Task: estimate the r2SCAN result for an O atom (bonded to 2 In, 1 Ga and 1 Zn; 3.29 Å from the defect) at an O vacancy holding one H (charge +1; as H on metal; the missing O was bonded to 1 In, 1 Ga and 1 Zn; nearest metals Zn at 1.9 Å, In at 2.2 Å, Zn at 2.7 Å, Ga at 2.9 Å and In at 3.2 Å) in a-InGaZnO4 (low density, 5.24 g/cc) (remark: not checked against measurements; a learned potential made the glass; without the cell's charged background, about 0.2 eV higher per unit of positive charge; with the core hole its sign may differ).
Answer: initial-state O 1s core-level binding energy shift relative to the O average in the defect-free film 0.32 eV and initial-state chemical shift of the O 1s XPS binding energy from the same atom's defect-free value -0.01 eV